Formula; Symmetry; Functional; Remark; Alloy formation enthalpy from the I4/m parent compounds Cr4Sn and Cr4Ga [meV per atom]
Cr12GaSn2; I4/m; DFT-LDA; doubtful: it includes the strain energy of another functional's geometry; -1.022